- ordered W$_{0.5}$Mo$_{0.5}$S$_{0.25}$Te$_{1.75}$ [P1, no. 1], Sb-for-Te substitution (site 6 of 7), 1 in 14: DFT-HSE06 calculated HOMO-LUMO energy gap ΔE$_{HL}$ 0.000 eV
- Mg$_4$AuZn$_3$ [R-3m, no. 166], Ag-for-Au substitution, 1 in 4: DFT-PBEsol electronic density of states near the Fermi level (within about 0.4 eV) 0.302 states/eV per atom